* Al2CS (No. 156), -2.4% biaxial strain in the (11-20) plane: DFT (PBEsol) strain normal to the (11-20) plane 1.305 %
* InGaAs2 (P3m1), -1.5% biaxial strain in the (11-20) plane: DFT (PBE) strain normal to the (11-20) plane 1.102 %
* ZrBr3 (No. 193), +2.4% biaxial strain in the (11-20) plane: r²SCAN+D3(BJ) strain normal to the (11-20) plane -0.971 %
* ordered Ga0.5Al0.5N (No. 156), -1.6% biaxial strain in the (11-20) plane: DFT (PBE) strain normal to the (11-20) plane 1.050 %
* In2PAs (R3m), +2.4% biaxial strain in the (11-20) plane: DFT (PBE) strain normal to the (11-20) plane -1.434 %
* Cd5ZnTe6 (No. 156), +0.75% biaxial strain in the (11-20) plane: DFT (LDA) strain normal to the (11-20) plane -0.743 %
* wurtzite InAs, -1% biaxial strain in the (11-20) plane: DFT (PBEsol) strain normal to the (11-20) plane 0.838 %
* InN, -1% biaxial strain in the (11-20) plane: DFT (PBEsol) strain normal to the (11-20) plane 0.947 %